Computed values

Q: What does r2SCAN+rVV10 give for tetragonal Ba3ZrS5 (I4/mcm)?
A: The mean Bader charge (Ba) is 1.49 e, the mean Bader charge (Zr) is 2.02 e and the mean Bader charge (S) is -1.30 e.

Q: What does r²SCAN give for tetragonal La2Ni4InSb3 (P-4m2)?
A: The wavelength (dip in reflectance) is 720 nm and the reflectance (dip in reflectance) is 42 %.

Task: estimate the r²SCAN result for orthorhombic SrPtSi2 (Cmcm).
Answer: unscreened plasma energy of free electrons 4.83 eV, least unscreened plasma energy over polarisations 2.87 eV, lowest plasmon 15.53 eV, plasmonic quality −ε1/ε2 at 633 nm 0.07, sunlight absorbed by an opaque piece 44 % and daylight through a 10 nm film 40 %

Q: What does r²SCAN give for trigonal MoGaGe (P3_212)?
A: The mean Bader basin volume (Mo) is 15.7 Å³, the mean Bader basin volume (Ga) is 13.4 Å³ and the mean Bader basin volume (Ge) is 15.9 Å³.

Q: What does r²SCAN give for hexagonal Ca6Sn2P (P-62m)?
A: The magnetisation is 0.047 T and the spin polarisation at Fermi level is 88 %.

Q: What does r²SCAN give for tetragonal Sc2MgCBi (P4/mmm)?
A: The nearest neighbours (Mg–C) is 2.20 Å, the nearest neighbours (Sc–C) is 2.30 Å and the nearest neighbours (Sc–Bi) is 3.18 Å.

Task: estimate the r²SCAN result for HfZrO (P3m1).
Answer: field gradient Vzz (Hf) 5.50 ×10²¹ V/m², field gradient's asymmetry (Hf) 0.00, quadrupole coupling size (Hf) 448 MHz, highest NQR line (Hf) 96.0 MHz, field gradient Vzz (Zr) 1.14 ×10²¹ V/m² and field gradient's asymmetry (Zr) 0.00

Task: estimate the r²SCAN result for tetragonal CaScAs (P4/nmm).
Answer: resistivity times mean free path along worst axis 123 ×10⁻¹⁶ Ω m²